Calculated properties

Compound; Space group; Method; Result
VO2F (vanadium dioxyfluoride); Cc; a fit to the RPA's screening (on r2SCAN's bands); inverse range of the screening 1.36 Å⁻¹
RbNb6S8; P-6; r2SCAN with the coupling to phonons; Sommerfeld coefficient γ in r2SCAN 7.01 mJ/(mol K²)